Calculated properties

compound & case & method & remark & result \\
\hline
the reaction WO2Cl2* + Al* → WO2Cl* + AlCl* on W(110) & - & r²SCAN+rVV10//rev-vdW-DF2 & this method puts whole depositions too far uphill; a pose with a barely broken bond is lower & reaction energy (each species adsorbed separately) -0.58 eV \\
the reaction OH* → H* + O* on Rh(111) precovered with 9.9 O per nm² & 1.01 nm² cell & optB88-vdW//rev-vdW-DF2 & not checked against measurements; the layer rearranges into a higher form than its reference, and a lower one may exist; the search may have missed a lower arrangement of the layer; the products may have a lower form, or attract & reaction energy (each species adsorbed separately) 0.80 eV \\
the reaction Al(iPr-amd)(C2H5)2* → Al(C2H5)2* + iPr-amd* on Al/Ni-terminated NiAl(110) & iPr-amd: N,N'-diisopropylacetamidinate & RPBE//rev-vdW-DF2 & this method puts whole depositions too far uphill & reaction energy (each species adsorbed separately) 0.41 eV \\
pristine Pt(111) & reaction Ru(dmbd)(CO)3 → C9H9O3Ru* + H* (by C-H scission; Ru(dmbd)(CO)3 = tricarbonyl(2,3-dimethylbutadiene)ruthenium), 1.07 nm² supercell & optB88-vdW//r²SCAN+rVV10 & not checked against measurements; its electronic state is in doubt & reaction energy (from the separated reactants to the adsorbed products) -2.38 eV \\
AlN(0001) with every outermost Al atom capped, 75% by NH$_2$ and 25% by NH$_3$ & reaction N-H* + Hf(NMe2)4 → N-Hf(NMe2)3* + HNMe2 (Hf(NMe2)4 = tetrakis(dimethylamido)hafnium), 1.00 nm² supercell & HSE06-D3(BJ)//r²SCAN+rVV10 & not checked against measurements; includes a surface proton's move; the polar slab has an unscreened field & reaction energy (from the separated reactants to the separated products) -1.40 eV \\
SiBCN glass (H atomic fraction 8%, model stoichiometry Si$_{28}$B$_{24}$N$_{54}$C$_8$H$_{10}$) & reaction Si-N + HF → Si-F + H-N of one molecule with one Si-N bond, at one 1.83 Å bond picked for a low product, with the attacked Si bonded to 3 N and 1 C, and the leaving N to 1 B and 2 Si at angles of 97° and 127° to the bond & rev-vdW-DF2 on r²SCAN+rVV10 geometries & the same calculation in r2SCAN+rVV10 missed its lab check on reaction energies; the glass is a bond-switching model; this glass's gap and easiest reactions may be those of defects & reaction energy (from the free gas and the empty glass, negative if favourable) -2.66 eV \\
elementary step CCCCHO* + O* → CCCCO* + OH* on Ru(10-11) & - & RPBE//rev-vdW-DF2 & not checked against measurements & reaction energy (each species adsorbed separately) 0.67 eV \\
TiN(111) + 1 ML O (next-layer N sites) + 1/3 ML H (on O) & reaction O-H* + MoO2Br2 → O-MoOBr2(OH)*, 0.93 nm² supercell & RPBE//r²SCAN+rVV10 & not checked against measurements & reaction energy (from the separated reactants to the adsorbed products) -0.05 eV \\